First-principles data

| formula | symmetry | case | functional | result |
|---|---|---|---|---|
| Pd3 Rb2 Se4 | Fddd, #70 | +2% uniaxial strain along [010], other dimensions held | PET-MAD-S 1.6 (machine-learned potential) | ΔE vs. the undeformed cell 1.365 meV per atom; tension-positive uniaxial stress 0.783 GPa |
| Al2 Ga1 O6 Sc1 | R3, #146 | +4.5% biaxial strain in the (0001) plane, other dimensions held | DFT-PBEsol | ΔE vs. the undeformed cell 58.82 meV per atom; half-trace of the in-plane stress tensor (compression negative) 19.74 GPa |
| ordered SrHf0.5Ti0.5O3 | P4/mmm, #123 | +3% biaxial strain in the (001) plane | DFT-PBE | ΔE vs. the undeformed cell 24.30 meV per atom; half-trace of the in-plane stress tensor (compression negative) 9.418 GPa |
| defect chalcopyrite CdGa2Te4 | - | +1.5% uniaxial strain along [001], other dimensions held | DFT-PBEsol | ΔE vs. the undeformed cell 0.962 meV per atom; tension-positive uniaxial stress 0.713 GPa |